Calculated properties

AlAs, As vacancy defect, defect charge of +3 | r2SCAN (remark: such values missed their lab check) | initial-state contribution to the As 3d XPS binding-energy shift from the pristine crystal, averaged over 12 atoms 4.1 Å from the defect centre: 1.04 eV
GaAs, As-site N neighboring an As vacancy defect, defect charge of +1 | r2SCAN (remark: such values missed their lab check; one k-point can split like atoms by about 0.3 eV) | defect-induced change in the 3d binding energy of one arsenic atom 3.2 Å from the center of the defect (initial-state model, relative to the perfect crystal): 0.30 eV | defect-induced change in the 3d binding energy of one arsenic atom 3.4 Å from the center of the defect (initial-state model, relative to the perfect crystal): 0.43 eV | defect-induced change in the 3d binding energy of one arsenic atom 4.4 Å from the center of the defect (initial-state model, relative to the perfect crystal): 0.15 eV | initial-state ΔEB(As 3d), defective minus perfect crystal, for a single atom 5.1 Å from the defect centre (lower signed value of 2 site types there): 0.17 eV | initial-state chemical shift of the arsenic 3d binding energy, referenced to the perfect lattice, for the atom with the higher value of 2 distinct kinds lying 5.1 Å from the centre of the defect: 0.23 eV | initial-state contribution to the As 3d XPS binding-energy shift from the pristine crystal, averaged over 3 atoms 5.2 Å from the defect centre: 0.19 eV
CuAu-I ordered In0.5Ga0.5As in P-4m2, No. 115, interstitial As, alternating In and Ga (001) planes (real alloy largely random), charge state +1 | r2SCAN (remark: such values missed their lab check; one k-point can split like atoms by about 0.3 eV) | defect-induced change in the 3d binding energy of one arsenic atom 1.2 Å from the center of the defect (initial-state model, relative to the perfect crystal): 0.62 eV | initial-state ΔEB(As 3d), defective minus perfect crystal, for a single atom 2.8 Å from the defect centre (lower signed value of 2 site types there): 0.19 eV | initial-state chemical shift of the arsenic 3d binding energy, referenced to the perfect lattice, for the atom with the higher value of 2 distinct kinds lying 2.8 Å from the centre of the defect: 0.58 eV | defect-induced change in the 3d binding energy of one arsenic atom 2.9 Å from the center of the defect (initial-state model, relative to the perfect crystal): 0.46 eV | defect-induced change in the 3d binding energy of one arsenic atom 3.1 Å from the center of the defect (initial-state model, relative to the perfect crystal): 0.36 eV | defect-induced change in the 3d binding energy of one arsenic atom 4.6 Å from the center of the defect (initial-state model, relative to the perfect crystal): 0.21 eV
cubic BAs, B-site Ge, defect charge of +1 | r2SCAN (remark: such values missed their lab check) | initial-state contribution to the As 3d XPS binding-energy shift from the pristine crystal, averaged over 4 atoms 2.3 Å from the defect centre: 0.66 eV